MACE-MPA-0 (machine-learned potential) run on tetragonal RhPt2Cu4Ni (space group I4/mmm) finished: formation energy per atom = 0.0 eV/atom
HSE run on HfTe (space group P-6m2), (11-20) surface, 7.4 Å film (remark: doubtful: it includes the strain energy of another functional's geometry) finished: surface formation energy = 1.1 J m-2
LDA run on rammelsbergite (nickel diarsenide), (100) surface plane, 4.7 Å thick (remark: doubtful: it includes the strain energy of another functional's geometry) finished: surface formation energy = 1.7 J m-2
r²SCAN run on Ti3Pd4 (space group I4/mmm), (101) surface, 9.6 Å film finished: density of states within about 0.2 eV of the Fermi energy = 0.708 states/eV per atom
r²SCAN run on monoclinic AuAg3 (space group C2/m), (010) surface plane, 8.6 Å thick finished: surface formation energy = 1.1 J m-2
r²SCAN run on orthorhombic CaMn2NAs (space group Cmcm), neutral B_i center, 30-atom host supercell, chemical potentials taken from the elemental phases finished: formation enthalpy = 2.6 eV
GGA-PBEsol run on tetragonal Pd14AuBi (space group P4/mmm), neutral Vac_Pd center (site 1 of 5), 32 atoms per supercell finished: density of states within about 0.4 eV of the Fermi energy = 1.269 states/eV per atom
TASK run on Ba2SeTe (space group P4/mmm), (110) surface, 6.8 Å film finished: E_vac − E_VBM = 4.4 eV
GGA-PBEsol run on YTi2Ir2, (100) surface slab, approximately 8 Å thick, indexed in the ordered unit cell, with Rh on the outermost Ir sites finished: workfunction = 3.8 eV
HSE run on hexagonal La6GaSb2 (space group P-62m) finished: computed bandgap energy = 0.0 eV
PET-OMat-S (machine-learned potential) run on Au3In4Sb2 (space group Immm) (remark: without LO-TO splitting) finished: highest phonon wavenumber at q = 0 (without LO–TO splitting) = 121 1/cm
PBEsol+DMFT run on hexagonal Rh3Co13 (space group P-6m2), Mn_Rh center (site 1 of 2), 1 in every 9 substituted finished: long-time d-shell moment in the paramagnet (maximum over sites) = 3.306 Bohr magnetons, largest instantaneous d-shell moment m_inst = 3.539 Bohr magnetons
GGA-PBEsol run on monoclinic Ba2RuO2Se2 (space group C2/m), (010) surface plane, 4.0 Å thick finished: largest local spin magnetic moment μ_spin = 1.006 Bohr magnetons
r²SCAN run on MnRuRh2Ga2 (space group Cm) finished: magnetic moment per atom = 0.7 Bohr magnetons per atom
r²SCAN run on MgLaAg (space group P31m), Pt substituting for Ag (next to 3 La and 6 Mg), 1 in 9 finished: lattice parameter a = 7.878 Å, c = 4.346 Å, doped-site bond distance d_avg, averaged over the 9 nearest neighbours = 2.922 Å, relative change in volume per atom = -1.120 %
LDA run on PbClI (space group P4/nmm), (100) surface, 7.1 Å film finished: EA = 4.3 eV